Calculated properties

| compound | case | method | remark | oxygen-17 quadrupolar coupling C_Q [MHz] |
|---|---|---|---|---|
| low-density non-crystalline InGaZnO₄ (mass density 4.75 g/cm³) | O atom (bonded to 2 In and 1 Zn; 2.89 Å from the defect) at interstitial H (charge -1; as H on metal; nearest metals Ga at 1.7 Å, Zn at 1.7 Å, Zn at 3.4 Å, In at 3.6 Å and Zn at 3.6 Å) | HSE06 on r2SCAN geometries | such values missed their lab check; a learned potential made the glass; usually not the lowest form at this charge | 3.95 |